Within r2SCAN, CCdN2 (space group R-3m, No. 166) (uniaxial strain ∥ [11-20]: +1.5%) is found to have a static dielectric constant of 11.2.